{"compound": "vanadium(IV) sulfide", "system": "2D form, +2% biaxial strain in its plane", "method": "HSE06 hybrid DFT", "ionization potential [eV]": 6.79}
{"compound": "Sn2TiS6", "system": "2D form", "method": "r2SCAN meta-GGA", "ionization potential [eV]": 7.08}
{"compound": "GeSc2Te4", "system": "2D form", "method": "PW91", "ionization potential [eV]": 5.34}
{"compound": "GeBi2Te4", "system": "sheet, -0.8% biaxial strain in its plane", "method": "optB88-vdW", "remark": "doubtful", "ionization potential [eV]": 5.37}
{"compound": "indium(II) telluride", "system": "2D form, on the lattice of InSe", "method": "PBE+D4", "ionization potential [eV]": 4.79}
{"compound": "WSeTe", "system": "2D form, +1% biaxial strain in its plane", "method": "r²SCAN+D3(BJ)", "remark": "doubtful", "ionization potential [eV]": 5.52}
{"compound": "zirconium disulphide", "system": "2D form, +4% uniaxial strain along a shortest lattice vector", "method": "DFT (PBE)", "ionization potential [eV]": 6.43}
{"compound": "ScTeCl", "system": "2D form, +1.2% uniaxial strain in its plane, at right angles to a shortest lattice vector", "method": "DFT-LDA", "ionization potential [eV]": 7.09}
{"compound": "ordered Hf0.5Zr0.5Se2", "system": "2D form, +1.2% uniaxial strain in its plane, at right angles to a shortest lattice vector", "method": "DFT (PBEsol)", "ionization potential [eV]": 5.51}
{"compound": "diarsenic tritelluride", "system": "2D form", "method": "DFT (PBE)", "ionization potential [eV]": 4.63}
{"compound": "ordered GaSe0.75S0.25", "system": "2D form", "method": "DFT (PBEsol)", "remark": "doubtful", "ionization potential [eV]": 6.02}
{"compound": "SnSe", "system": "sheet", "method": "HSE06 hybrid DFT", "ionization potential [eV]": 4.54}
{"compound": "CrI3", "system": "sheet", "method": "DFT-LDA", "ionization potential [eV]": 5.77}
{"compound": "ordered WS0.5Se1.5", "system": "2D form", "method": "DFT (PBE)", "remark": "doubtful", "ionization potential [eV]": 5.04}
{"compound": "GeBi2SeTe3", "system": "2D form", "method": "PW91", "remark": "doubtful", "ionization potential [eV]": 5.25}
{"compound": "ordered TiSe0.5Te1.5", "system": "2D form", "method": "DFT (PBE)", "remark": "doubtful", "ionization potential [eV]": 5.17}
{"compound": "corrosive sublimate", "system": "2D form", "method": "DFT (PBE)", "ionization potential [eV]": 7.71}
{"compound": "CdMgCl4", "system": "sheet, +0.8% biaxial strain in its plane", "method": "DFT (PBE)", "ionization potential [eV]": 7.98}
{"compound": "Li3Ga2FeS6", "system": "2D form", "method": "HSE06 hybrid DFT", "remark": "not the ground state", "ionization potential [eV]": 7.39}
{"compound": "ordered In0.5Ga0.5S", "system": "2D form, on the lattice of InGaSe2", "method": "HSE06 hybrid DFT", "ionization potential [eV]": 6.65}
{"compound": "MoSSe", "system": "2D form", "method": "DFT (PBE)", "remark": "doubtful", "ionization potential [eV]": 6.03}
{"compound": "SnPtS4", "system": "sheet", "method": "HSE06 hybrid DFT", "ionization potential [eV]": 6.81}
{"compound": "CdBi2Se4", "system": "sheet, on the lattice of PbBi2Se4", "method": "HSE06+D3(BJ)", "ionization potential [eV]": 6.21}
{"compound": "germanium(II) sulfide", "system": "2D form", "method": "DFT-LDA", "remark": "doubtful: it relaxed to a cell whose proportions differ from the given one's by over 8%", "ionization potential [eV]": 4.77}
{"compound": "SnO", "system": "sheet", "method": "HSE06@PBE", "ionization potential [eV]": 6.14}
{"compound": "GdYBr6", "system": "2D form", "method": "HSE06 hybrid DFT", "ionization potential [eV]": 8.45}
{"compound": "Sb2OTe2", "system": "2D form, -0.75% biaxial strain in its plane", "method": "HSE06@PBE", "ionization potential [eV]": 4.97}
{"compound": "ScSnSbS4", "system": "2D form", "method": "HSEsol", "remark": "doubtful", "ionization potential [eV]": 5.62}
{"compound": "MoSeTe", "system": "sheet", "method": "DFT-LDA", "remark": "doubtful", "ionization potential [eV]": 5.08}
{"compound": "ordered GeS1.25Se0.75", "system": "2D form, on the lattice of Sn4S5Se3", "method": "DFT (PBE)", "remark": "doubtful", "ionization potential [eV]": 6.15}
{"compound": "As2Sb2STe5", "system": "2D form", "method": "DFT (PBE)", "remark": "doubtful", "ionization potential [eV]": 5.20}
{"compound": "molybdenum(IV) selenide", "system": "2D form, +2% uniaxial strain in its plane, at right angles to a shortest lattice vector", "method": "optB86b-vdW", "ionization potential [eV]": 5.53}